DFT results

## petzite Ag3AuTe2
r2SCAN+D3(BJ) results
CBM effective mass: 0.27 m_e

## Mg4Sn3 (Immm), at 0.5 GPa
TM results
density of electronic states g(E) within roughly 0.2 eV on either side of the Fermi level: 0.407 states/eV per atom

## ScHfTaO6 (P-31c), -2.25% biaxial strain in the (0001) plane, other dimensions held
ωB97X results
calculated band gap: 10.43 eV

## Sr2YO3 (P-3m1, No. 164), P-3m1 ordered phase, 17% dissimilar pairs
HISS+SOC results
remark: doubtful: it includes the strain energy of another functional's geometry
ΔE relative to the P-3m1 ordered structure (33% unlike pairs): 4.010 meV atom⁻¹

## Pu (Fddd, No. 70), +3.6% biaxial strain in (010), no Poisson relaxation
DFT (r2SCAN) results
density of electronic states g(E) within roughly 0.2 eV on either side of the Fermi level: 2.224 states/eV per atom
average electron speed at the Fermi level: 2.397 10⁵ m/s
strain energy E_s: 77.18 meV atom⁻¹
average in-plane normal stress (+ tensile, − compressive): 17.91 GPa

## RTP (RbTiPO5)
DFT-PBEsol results
remark: doubtful
reciprocal of the direction-averaged inverse hole effective mass: 2.136 m_e

## C2N2Te2Se (Pnma, No. 62), 1 GPa
DFT (LDA) results
reciprocal of the direction-averaged inverse hole effective mass: 0.591 m_e

## Cu8SnGe (P422), +1% uniaxial strain along [110], other dimensions held
DFT-PBEsol results
density of electronic states g(E) within roughly 0.2 eV on either side of the Fermi level: 0.275 states/eV per atom
strain energy E_s: 0.668 meV atom⁻¹
uniaxial tensile stress (negative in compression): 1.748 GPa

## Ru2AgCu5 (P3m1, No. 156), under uniaxial strain of -3% in the [0001] direction
DFT (r2SCAN) results
density of electronic states g(E) within roughly 0.2 eV on either side of the Fermi level: 0.753 states/eV per atom
strain energy E_s: 8.899 meV atom⁻¹
uniaxial tensile stress (negative in compression): -7.258 GPa

## CaMgPF (P4/nmm, No. 129)
rev-vdW-DF2 results
Voigt–Reuss–Hill shear modulus: 30.48 GPa
VRH Young's modulus: 77.95 GPa
single-crystal elastic constant C11: 127.7 GPa
single-crystal elastic constant C12: 22.16 GPa
single-crystal elastic constant C13: 36.37 GPa

## NaBrF6 (R-3m, No. 166)
DFT (r2SCAN) results
calculated band gap: 3.69 eV

## GeSeTe, 2D sheet
vdW-DF-cx results
density of electronic states g(E) within roughly 0.2 eV on either side of the Fermi level: 0.638 states/eV per atom

## TiPdSi (Pnma, No. 62)
optB88-vdW results
ΔE_f: -0.79 eV per atom

## L10 CoPt (P4/mmm), +3% biaxial strain in the (001) plane
DFT-PBEsol results
ε_zz (z normal to the (001) plane): -3.413 %

## CaTiMnP2 (I-4m2, No. 119)
PET-OMat-S (machine-learned potential) results
remark: doubtful: it relaxed to a cell whose proportions differ from the given one's by over 8%
atomic volume: 17.5 Å3/atom

## CsK2InBr4 (I4/mmm, No. 139), 1 GPa
PET-MAD-S 1.6+D3(BJ) (machine-learned potential) results
atomic volume: 36.8 Å3/atom

## CoCu5Al (I4mm, No. 107)
PET-OMat-S (machine-learned potential) results
ΔE_f: 0.01 eV per atom

## Ti4RuAu (P4/mmm, No. 123)
DFT-PBEsol results
atomic volume: 15.7 Å3/atom

## Sc4PtCo2Ga (R-3m, No. 166)
hybrid DFT (HSE06) results
ΔE_f: -0.86 eV per atom

## Pb2FeTaO6 (Pmm2)
DFT-PBEsol results
remark: not the ground state
atomic volume: 12.6 Å3/atom

## Ag2MgGeS2Se2 (Fmm2, No. 42)
DFT-PBEsol results
Voigt–Reuss–Hill shear modulus: 15.56 GPa
VRH Young's modulus: 42.93 GPa
Voigt-Reuss-Hill Poisson ratio ν_VRH: 0.379
longitudinal wave velocity of the polycrystalline aggregate: 4.112 km s⁻¹
aggregate shear-wave velocity V_S: 1.814 km s⁻¹

## AgCd2AlSe4 (P1, No. 1), P1 ordered phase, 58% dissimilar pairs
hybrid DFT (HSE06) results
density ρ: 5.205 g/cm3
mean nearest-neighbour distance: 2.484 angstrom
cell length a: 8.121 angstrom
unit cell dimension b: 8.142 angstrom
unit-cell parameter c: 8.446 angstrom

## Zr2Ti2MoC4 (Cm, No. 8), ε_biax = -1.5% in the (001) plane
DFT (r2SCAN) results
density of electronic states g(E) within roughly 0.2 eV on either side of the Fermi level: 0.420 states/eV per atom
strain energy E_s: 8.811 meV atom⁻¹
average in-plane normal stress (+ tensile, − compressive): -7.582 GPa

## Zn3Se2Te (I-4m2), +1% uniaxial strain along [100]
DFT-PBEsol results
atomic volume: 24.3 Å3/atom

## PrTiGe (P4/nmm, No. 129), ε_biax = +2.4% in the (100) plane
DFT-PBEsol results
largest local magnetic moment (spin contribution): 2.073 μ_B
strain energy E_s: 0.102 meV atom⁻¹
average in-plane normal stress (+ tensile, − compressive): 2.292 GPa

## Ba2TaGeO6 (P4/mmm, No. 123)
DFT (r2SCAN) results
density of electronic states g(E) within roughly 0.2 eV on either side of the Fermi level: 0.074 states/eV per atom
Voigt–Reuss–Hill shear modulus: 90.91 GPa
VRH Young's modulus: 220.5 GPa
single-crystal elastic constant C11: 309.2 GPa
single-crystal elastic constant C12: 94.57 GPa
single-crystal elastic constant C13: 70.51 GPa

## Pd5AuP (P4/mmm, No. 123)
DFT (r2SCAN) results
atomic volume: 15.4 Å3/atom

## WCo2Zn (P4/mmm, No. 123), ε_biax = -2.4% in the (001) plane
DFT-PBEsol results
atomic volume: 11.8 Å3/atom

## Pb3CdSe4 (Amm2, No. 38), 2 GPa
hybrid DFT (HSE06) results
lowest photon energy hν with α ≥ 10 μm⁻¹: 1.885 eV
reflectivity at 589 nm: 47.77 %
refractive index at 589 nm: 5.233
refractive index at 193 nm: 1.184
imaginary refractive index (193 nm): 1.975

## Cu3Au-type PtNi3, ferromagnetic configuration
GW (G0W0@PBEsol) results
calculated band gap: 0.00 eV

## Ag2HgSiSe2Te2 (Pm, No. 6), -3.6% [001] uniaxial strain, lateral dimensions fixed
DFT (r2SCAN) results
strain energy E_s: 7.979 meV atom⁻¹
uniaxial tensile stress (negative in compression): -2.456 GPa

## Al8N2P4SbAs (Fmm2, No. 42), under uniaxial strain of +3% in the [001] direction
DFT-PBEsol results
atomic volume: 18.6 Å3/atom